Calculations on TaLi2SbO6 (R-3) with MACE-MPA-0+D3(BJ) (machine-learned potential) yield a lowest optical phonon at the zone centre (negative if imaginary) of -130.1 cm⁻¹.